Simulation summary

Crystal  Space group  Case  Theory  Remark  Result
zinc-blende GaSb  F4̄3m, cubic  H interstitial, defect charge +1, concentration 1e20 cm⁻³, carrier-phonon scattering not included  PBEsol (partly with r2SCAN force constants) + T-matrix and Boltzmann transport  the same calculation in r2SCAN missed its lab check on dopants that give free carriers; the defect's scattering is probably a little low; the host's gap nearly or wholly closes in this functional; rough, as an atom is too loosely held to be harmonic  lattice thermal conductivity at 300 K (with only the defect's force-constant change, as if it had no mass) 17.8 W/(m K)
germanium (100)-(2×1) surface with one SH group and one hydrogen atom per dimer and the groups lined up on one side of the row  -  band of the S-H stretch of weakly hydrogen-bonded SH bonded to Ge (one mode per cell) at the reacting site before the step S-H* + HfCl4 → S-HfCl3* + HCl, cell area 1.3 nm²  DFT-PBEsol  not checked against measurements; rough, from few k-points  infrared intensity (per cell, summed over both in-plane directions) 480 km/mol